ωB97M-V//ωB97X-D3(BJ) predicts that the protonolysis reaction BBr3(g) + (CH3)2NNH2(g) → BBr2NHN(CH3)2(g) + HBr(g) has a ΔHr(T = 298 K) of -75.5 kJ/mol, a molar Gibbs energy change on reaction at 100 °C and a pressure of 1 bar of -66.8 kJ/mol, a molar Gibbs energy change on reaction at 200 °C and a pressure of 1 bar of -63.8 kJ/mol, a molar Gibbs energy change on reaction at 300 °C and a pressure of 1 bar of -60.8 kJ/mol and a molar Gibbs energy change on reaction at 400 °C and a pressure of 1 bar of -57.8 kJ/mol. PW6B95-D3(BJ)//ωB97X-D3(BJ) predicts that the reaction of Co(tmeda)Cl2 with O in the gas phase to form Co(CH3N(CH2)CH2CH2N(CH3)CH3)Cl2 + OH (tmeda: tetramethylethylenediamine) (remark: the same calculation in ωB97M-V missed its lab check on transition metals' reaction enthalpies; spin-contaminated) has a ΔHr(T = 298 K) of -77.1 kJ/mol. PBE0-D3(BJ)//ωB97X-D3(BJ) gives the gas-phase silylation Pt(acac)2 + SiHCl3 → Pt(SiCl3)(acac) + Hacac (Hacac: acetylacetone (enol), acac: acetylacetonate) (remark: not checked against measurements; an atom bridges the metal and another atom in the product) a ΔHr(T = 298 K) of 32.3 kJ/mol. r²SCAN-D4//ωB97X-D3(BJ) gives the protonolysis reaction SiH(OCH3)3(g) + H2(g) → SiH2(OCH3)2(g) + CH3OH(g) a ΔHr(T = 298 K) of 116.9 kJ/mol.